DFT results

Mn4Pd2AlBi in Cm, #8; PET-OMat-S (machine-learned potential) (remark: not the ground state); heat of formation -0.01 eV atom⁻¹
HgMgSe2 in P3m1, P3m1 order with 25% unlike pairs; MS2 (remark: doubtful: it includes the strain energy of another functional's geometry); heat of formation -0.76 eV atom⁻¹
Au4PbSiP2Bi2 in Amm2, #38; PET-OMat-S (machine-learned potential); heat of formation 0.22 eV atom⁻¹
RuIr in Cmmm, #65; DFT (PBE) (remark: doubtful: it includes the strain energy of another functional's geometry); heat of formation 0.43 eV atom⁻¹
Fe2Co4InPb in R-3m, #166; DFT (PBEsol) (remark: doubtful: it includes the strain energy of another functional's geometry); heat of formation 0.22 eV atom⁻¹
Fe2CoPd in Pmmm, #47; MACE-MPA-0 (machine-learned potential); heat of formation 0.01 eV atom⁻¹
Gd4Ir9Ge5 in R-3m, #166; PBE+U; heat of formation -0.69 eV atom⁻¹
CaHfAu2Sn4 in P4/mmm, #123; rev-vdW-DF2; heat of formation -0.28 eV atom⁻¹